Q: What does r2SCAN+rVV10 give for rhombohedral Ga4CdSb4S [#160] (calculated at 300 K)?
A: The phonon thermal conductivity along the a axis is 14 W/m·K, the lattice thermal conductivity κ_l in the b direction is 14 W/m·K and the phonon thermal conductivity parallel to c is 9.5 W/m·K.

Task: estimate the DFT (r2SCAN) result for triclinic TlPTeO5 [#2] (calculated at 300 K).
Answer: phonon thermal conductivity along the a axis 1.6 W/m·K, lattice thermal conductivity κ_l in the b direction 0.70 W/m·K and phonon thermal conductivity parallel to c 0.78 W/m·K

Task: estimate the DFT (r2SCAN) result for orthorhombic ordered Sr0.5Ca1.5Si [#26] (calculated at 600 K).
Answer: phonon thermal conductivity along the a axis 1.0 W/m·K, lattice thermal conductivity κ_l in the b direction 0.96 W/m·K and phonon thermal conductivity parallel to c 0.94 W/m·K

Q: What does r2SCAN+rVV10 give for orthorhombic In2SrSe2S2 [#66] (calculated at 300 K)?
A: The phonon thermal conductivity along the a axis is 3.4 W/m·K, the lattice thermal conductivity κ_l in the b direction is 1.8 W/m·K and the phonon thermal conductivity parallel to c is 1.8 W/m·K.

Q: What does DFT (r2SCAN) give for SrDy2S4 [Pnma] (at 300 K)?
A: The phonon thermal conductivity along the a axis is 1.3 W/m·K, the lattice thermal conductivity κ_l in the b direction is 3.7 W/m·K and the phonon thermal conductivity parallel to c is 1.9 W/m·K.

Q: What does r2SCAN+rVV10 give for 3R-molybdenum(IV) telluride (calculated at 600 K)?
A: The lattice thermal conductivity κ_L is 8.9 W/m·K, the lattice thermal conductivity κ_pure of isotopically pure material is 9.1 W/m·K, the lattice contribution to the thermal conductivity with 100 nm grains is 5.5 W/m·K, the phononic thermal diffusivity is 5.6 mm²/s, the C_V is 1.58 MJ/(m³ K) and the anharmonic phonon linewidth as a percentage of phonon frequency (weighted by heat capacity) is 0.89.

Task: estimate the DFT (r2SCAN) result for hexagonal Nb3YS6 [#193] (calculated at 300 K).
Answer: lattice thermal conductivity κ_L 12 W/m·K, lattice thermal conductivity κ_pure of isotopically pure material 12 W/m·K, lattice contribution to the thermal conductivity with 100 nm grains 6.4 W/m·K, phononic thermal diffusivity 6.6 mm²/s, C_V 1.78 MJ/(m³ K) and anharmonic phonon linewidth as a percentage of phonon frequency (weighted by heat capacity) 0.46

Task: estimate the r2SCAN+rVV10 result for rhombohedral Au3K3As2 [#166] (calculated at 300 K).
Answer: phonon thermal conductivity along the a axis 0.64 W/m·K, lattice thermal conductivity κ_l in the b direction 0.64 W/m·K and phonon thermal conductivity parallel to c 0.62 W/m·K

Task: estimate the DFT (r2SCAN) result for rhombohedral Hf3K2OF12 [#166] (calculated at 300 K).
Answer: phonon thermal conductivity along the a axis 2.0 W/m·K, lattice thermal conductivity κ_l in the b direction 2.0 W/m·K and phonon thermal conductivity parallel to c 0.75 W/m·K

Q: What does r2SCAN+rVV10 give for trigonal ScSiTe3 [#162] (calculated at 600 K)?
A: The phonon thermal conductivity along the a axis is 3.2 W/m·K, the lattice thermal conductivity κ_l in the b direction is 3.2 W/m·K and the phonon thermal conductivity parallel to c is 0.66 W/m·K.

Q: What does r2SCAN+rVV10 give for K3CeY2Se6 [C2/m] (at 600 K)?
A: The phonon thermal conductivity along the a axis is 2.2 W/m·K, the lattice thermal conductivity κ_l in the b direction is 2.0 W/m·K and the phonon thermal conductivity parallel to c is 1.2 W/m·K.

Task: estimate the r2SCAN+rVV10 result for monoclinic Tl2B2Se7 [#15] (calculated at 600 K).
Answer: phonon thermal conductivity along the a axis 0.40 W/m·K, lattice thermal conductivity κ_l in the b direction 0.20 W/m·K and phonon thermal conductivity parallel to c 0.30 W/m·K